With r2SCAN+rVV10, we obtain for a (001)-oriented AgHg2InS4 surface (I-42m) a surface energy of 0.30 J/m².